Calculated properties

Compound; Symmetry; Case; Method; Remark; Result
clean GaN(10-10) surface; -; "F atom (in F5W; bonded to W; F-W 1.88 Å) of the adsorbed product of the step WF6 → WF5* + F*, 1.01 nm⁻² coverage"; r2SCAN on r2SCAN+rVV10 geometries; the product may have lower forms; ground-state Bader charge of F -0.59 e
clean Pt(111) surface; -; "F atom (in F5W; bonded to W; F-W 1.87 Å) of the adsorbed product of the step WF6 → WF5* + F*, 0.94 nm⁻² coverage"; r2SCAN on r2SCAN+rVV10 geometries; "the program warned about the relaxation's electronic state; the product may have lower forms; a charge-transfer final state, so the main line may lie higher"; "QTAIM charge of F in the presence of the core hole, including the hole's charge 0.03 e; adsorbate Bader electron gain in the core-hole state (overstates charge transfer) 0.81"
niobium diboride (NbB2); P6/mmm; bound F–vacancy pair, with the vacancy on the Nb site,, F coordination: 1 B, host B off-site; DFT (r2SCAN); the real crystal is probably full of vacancies, unlike this ideal one; "Bader charge on F -0.94 e; Bader atomic volume of fluorine 8.3 Å3"
clean W(110) surface; -; "F atom (bonded to W; F-W 1.84 Å; one of 2 alike) of intact adsorbed WF6, 0.88 nm⁻² coverage"; r2SCAN on r2SCAN+rVV10 geometries; at best metastable, as a reacted form is lower; "ground-state Bader charge of F -0.58 e; QTAIM charge of F in the presence of the core hole, including the hole's charge 0.03 e; adsorbate Bader electron gain in the core-hole state (overstates charge transfer) 0.79"
clean TiN(100) surface; -; F atom (bonded to Ti of the surface) of reacted CF (split into C (on N and Ti) and F (on Ti)), 0.86 nm⁻² coverage; r2SCAN on r2SCAN+rVV10 geometries; other products may be lower; "ground-state Bader charge of F -0.69 e; QTAIM charge of F in the presence of the core hole, including the hole's charge 0.00 e; adsorbate Bader electron gain in the core-hole state (overstates charge transfer) 0.36"
Si0.5Ge0.5(100) with Si–OH and Ge–H on every dimer, alternating sides along the dimer row; -; "F atom (in F4S, which has no bond to the surface; bonded to S; one of 2 alike) of reacted SF6 (split into F4S (with no bond to the surface) and 2 × F (on Si)), 0.82 nm⁻² coverage"; r2SCAN on r2SCAN+rVV10 geometries; "one random arrangement of the alloy; other products may be lower"; ground-state Bader charge of F -0.67 e
AlN(0001) surface with three F atoms per four surface Al atoms; -; "surface F atom (bonded to Al; 0.1 Å below the adsorbate-free surface's top heavy atom; one of 3 alike) beside intact adsorbed HBr, 1.00 nm⁻² coverage"; r2SCAN on r2SCAN+rVV10 geometries; "the slab has an unscreened polarization field; at best metastable, as a reacted form is lower; a bond of the surface opens"; "ground-state Bader charge of F -0.85 e; QTAIM charge of F in the presence of the core hole, including the hole's charge -0.01 e; difference between the highest and lowest initial-state F 1s shifts of like atoms 0.50 eV"
adsorbate-free (111) surface of CoSi2 with Si/Co/Si as its top three atomic layers; -; "F atom (bonded to Ta; one of 3 alike) of intact adsorbed TaF5, 0.91 nm⁻² coverage"; r2SCAN on r2SCAN+rVV10 geometries; partly dissociated, with a bond stretched by over 18%; "ground-state Bader charge of F -0.62 e; QTAIM charge of F in the presence of the core hole, including the hole's charge 0.03 e; adsorbate Bader electron gain in the core-hole state (overstates charge transfer) 0.68; difference between the highest and lowest initial-state F 1s shifts of like atoms 0.18 eV"
zirconium boride (ZrB2); P6/mmm; migration of the F interstitial, rate-limiting transition state for 3D diffusion, F adjacent to 2 B; DFT (r2SCAN); -; "Bader charge on F -1.04 e; Bader atomic volume of fluorine 7.7 Å3"
m-hafnium(IV) oxide; -; La on the Hf site paired with F in an interstitial position, charge -2, atom: F with 3 Hf at 2.21 to 2.83 Å, 7 O at 2.35 to 2.72 Å and 1 La at 2.47 Å, part of the defect; DFT (r2SCAN); -; ground-state Bader charge of F -0.80 e
wurtzite ZnO(10-10) fluorinated to 11.9 F/nm²; -; F atom (bonded to Zn of the surface) of reacted ClF3 (split into ClF2 (on O and Zn) and F (on Zn)), 0.75 nm⁻² coverage; r2SCAN on r2SCAN+rVV10 geometries; "the surface is metastable, as it has a lower form; other products may be lower"; "ground-state Bader charge of F -0.66 e; QTAIM charge of F in the presence of the core hole, including the hole's charge 0.02 e; adsorbate Bader electron gain in the core-hole state (overstates charge transfer) 0.37"
tetragonal germanium(IV) oxide; -; F on the O site paired with Sb on the Ge site, charge 0, atom: F with 2 Ge at 1.88 to 1.95 Å, 1 Sb at 2.35 Å and 3 O at 2.37 to 2.43 Å, part of the defect; DFT (r2SCAN); -; ground-state Bader charge of F -0.80 e
amorphous Al2O3 with 7.2 OH per nm²; -; "F atom (in F5W; bonded to W) of the adsorbed product of the step O-H* + WF6 → O-WF5* + HF, coverage 0.90 per nm²"; r2SCAN on r2SCAN+rVV10 geometries; "one small patch, and a learned potential made the glass; the surface is metastable, as it has a lower form; the product may have lower forms"; ground-state Bader charge of F -0.61 e